Simulation summary

compound, space group, theory, theoretical band gap [eV]
SrBiO3, C2/m, HSE06, 1.1
IrF5, C2/c, HSE06, 1.8